First-principles data

We ran DFT-HSE06 on Ca1 F10 Mn2 (C2) and found that its net spin moment is 0.00 μB/atom. When Re2Tc (R-3m) is calculated with DFT-r2SCAN, the net spin moment is 0.00 μB/atom. When Ba1 Ge1 O6 Te1 (P312) is calculated with r²SCAN+U, the net spin moment is 0.00 μB/atom. When Bi2 Ca3 O7 (Cmc21) is calculated with DFT-r2SCAN, the net spin moment is 0.00 μB/atom. When Ba2 Ca1 Co1 F14 Nb2 (C2/c) is calculated with r²SCAN+U (remark: the magnetic order is undecided), the net spin moment is 0.05 μB/atom. When Ga3Se4 (Fd-3m) is calculated with DFT-r2SCAN, the net spin moment is 0.00 μB/atom. We ran DFT-r2SCAN on Li1 Se2 Tb1 (R-3m) (remark: 4f moments left out) and found that its net spin moment is 0.00 μB/atom. When AgCdAlTe3 (C222) is calculated with DFT-r2SCAN, the net spin moment is 0.00 μB/atom. We ran rev-vdW-DF2 on As2 Cs1 Rh2 (I4/mmm) and found that its net spin moment is 0.00 μB/atom. When Ga10 O16 Zn1 (R3m) is calculated with DFT-r2SCAN, the net spin moment is 0.00 μB/atom. We ran DFT-HSE06 on Ca1 Ce1 O8 V2 (I-4m2) and found that its net spin moment is 0.00 μB/atom. When In2TeO6 (indium tellurate) (P321) is calculated with r²SCANh, the net spin moment is 0.00 μB/atom. When C3 Hf2 Ti2 (R-3m) is calculated with DFT-PBEsol, the net spin moment is 0.00 μB/atom. When Gd2O3 (R-3) is calculated with DFT-r2SCAN (remark: the magnetic order is undecided), the net spin moment is 0.70 μB/atom. When N4 Ti6 Zn1 (Cmcm) is calculated with DFT-r2SCAN, the net spin moment is 0.00 μB/atom. We ran DFT-r2SCAN on alpha-BaZn2As2 (Pnma) and found that its net spin moment is 0.00 μB/atom.